C6N6O3 (space group P21) (at 2 GPa) was studied in PBE0, where its theoretical smallest valence-to-conduction band gap at the same k-point equals 4.677 eV.

Hg2Be3Se3Te2 (space group Cm) was studied in r2SCAN meta-GGA, where its electron effective mass m* equals 0.15 m0.

Lu2Mo2C3 (space group C2/m) was studied in PBEsol+DMFT, where its largest lasting magnetic moment of any d shell in the paramagnetic regime equals 0.052 Bohr magnetons, its maximum instantaneous local moment of a d shell equals 1.722 Bohr magnetons and its quasiparticle mass enhancement factor m*/mb equals 1.051.

Ag2Bi2ZrO4Se2 (space group I4/mmm) was studied in BEEF-vdW, where its threshold energy for strong absorption (10 per micrometer) equals 1.519 eV, its optical reflectivity at a wavelength of 589 nm equals 34.50 %, its refractive index at a wavelength of 589 nm equals 3.702, its refractive index at a wavelength of 193 nm equals 1.680 and its absorption index k at 193 nm equals 2.018.

Within rVV10, In3Se4 (space group R-3m) is found to have a near-Fermi-level density of states (DOS, window half-width ≈ 0.2 eV) of 0.188 states/eV per atom.

Within DFT-LDA, ordered CuS0.25Te0.75 (space group P4mm) is found to have a near-Fermi-level density of states (DOS, window half-width ≈ 0.2 eV) of 0.575 states/eV per atom.

Within r2SCAN meta-GGA, ZnAl2SnN4 (space group Cm) is found to have a theoretical VBM–CBM gap of 1.75 eV.

In3ScO6 (space group R-3) was studied in DFT (PBEsol), where its static relative permittivity equals 14.2.

Within DFT (PBEsol), ordered Co3Al0.5Ga0.5 (space group P4/mmm) (-0.75% biaxial strain in the (110) plane) is found to have a near-Fermi-level density of states (DOS, window half-width ≈ 0.2 eV) of 1.438 states/eV per atom, a spin polarization near the Fermi level of -72.21 %, a maximum site-projected spin moment of 1.555 Bohr magnetons, a total energy per atom referenced to zero strain of 1.080 meV/atom and a half-trace of the in-plane stress tensor (compression negative) of -2.123 GPa.

Within DFT (PBEsol), CsPCl6 (space group F-43m) (remark: doubtful) is found to have a direction-averaged hole mass mh (harmonic mean) of 2.672 m0.

Ni3AuC (space group Pm-3m) was studied in SOGGA, where its lowest zone-centre optic mode frequency (negative when imaginary) equals 87.14 cm-1.

Within r2SCAN meta-GGA, Co3PtPdNi7 (space group Fmmm) is found to have a formation enthalpy of -0.01 eV/atom.